[r2SCAN+rVV10] Mg-Rh-Zn compound MgRhZn (Amm2), (100) biaxial strain, ε = +2%: density of states within about 0.2 eV of the Fermi level = 0.245 states/eV per atom
[HSE06] Ag-Al compound AgAl7 (P-1): calculated band gap = 0.00 eV
[MACE-MPA-0 (machine-learned potential)] wurtzite cadmium oxide (P63mc): lowest optical phonon at the zone centre (negative if imaginary) = 55.13 cm⁻¹
[r2SCAN+SOC] La3SbAs2 (Immm): volume = 31.6 Å³ per atom
[rVV10] Sr-Cu-Zn compound Sr2CuZn (R3m): density = 3.884 g/cm³, mean distance to the nearest neighbour = 2.910 Å, lattice constant a = 4.430 Å, lattice constant c = 22.95 Å, mean distance from the Sr site to its 6 nearest neighbours = 3.264 Å
[PBEsol] CaY2SnN (P4/mmm): lowest optical phonon at the zone centre (negative if imaginary) = 111.7 cm⁻¹, resistivity from phonons at 300 K (in the basal plane) = 33.62 μΩ cm, resistivity from phonons at 300 K (along c) = 36.82 μΩ cm, electron-phonon coupling constant λ = 0.288, electrons' mean free path at 300 K = 6.757 nm
[PBEsol+D3(BJ)] Ag3SO4F (P-43m): calculated band gap = 0.56 eV
[r²SCAN] dihafnium sulfide (P-3m1): density of states within about 0.2 eV of the Fermi level = 0.246 states/eV per atom, mean Fermi velocity = 5.444 10⁵ m/s, Drude plasma energy (mean over directions) = 3.505 eV, Drude plasma energy (in the basal plane) = 3.032 eV, Drude plasma energy (along c) = 4.297 eV, resistivity times mean free path, ρλ (mean over directions) = 26.20 10⁻¹⁶ Ω m²
[PET-OMat-S (machine-learned potential)] BaSe2S (P-421m), -2% uniaxial strain along [100]: lowest optical phonon at the zone centre (negative if imaginary) = 52.96 cm⁻¹
[r²SCAN] Ti3V2WRh3Ga3 (Imm2): volume = 14.6 Å³ per atom
[TPSS] titanium monosulfide (Cmcm): calculated band gap = 0.00 eV
[r²SCAN] Y2Fe2CSi2 (C2/m), at p = 4.5 GPa: lattice constant a = 10.43 Å, lattice constant b = 3.883 Å, lattice constant c = 6.660 Å, density = 5.725 g/cm³, mean distance to the nearest neighbour = 2.125 Å, shortest distance from Y to its first shell of neighbours = 2.540 Å